First-principles data

Ti₄MoIr₃(100) [I4/mmm], slab thickness = 10.9 Å
functional: r2SCAN
theoretical energy band gap: 0.0 eV

Mg₂TaN₃, slab cut parallel to the (100) plane, ~10 Å slab cut parallel to the {11-20} planes of the hexagonal parent structure
functional: HSE06
theoretical energy band gap: 3.7 eV

HfTaB₄(112̄0) [P6/mmm], slab thickness = 7.8 Å
functional: rMS-RPBEl
theoretical energy band gap: 0.0 eV

MnFe₂PtNi₂(110) [P4mm], slab thickness = 5.6 Å
functional: HISS
remark: not the ground state
theoretical energy band gap: 0.0 eV

Ag3ZnAl6 [P-3m1], (10-10) surface, 10.2 Å film
functional: PBEsol
theoretical energy band gap: 0.0 eV

Hf₅Ru₄Ni [P4/mmm]
functional: HISS
theoretical energy band gap: 0.0 eV

AgCuAu₂Sn₂(010) [Cmme], slab thickness = 6.6 Å
functional: HSE06
theoretical energy band gap: 0.0 eV

ScGe, slab cut parallel to the (001) plane, roughly 10 Å in thickness, outermost Sc sites occupied by Lu
functional: HSE06
theoretical energy band gap: 0.0 eV

Co₂Ni₃(101) [I4/mmm], slab thickness = 9.7 Å
functional: PBEsol
theoretical energy band gap: 0.0 eV

ScCo₆Ge₆(101̄1) [P6/mmm], slab thickness = 11.3 Å
functional: r²SCAN+rVV10
theoretical energy band gap: 0.0 eV

TaMoO₄ [I4₁md]
functional: r2SCAN
theoretical energy band gap: 0.0 eV

Be₂ZnSe₃(010) [Cc], slab thickness = 11.3 Å
functional: BEEF-vdW
theoretical energy band gap: 2.8 eV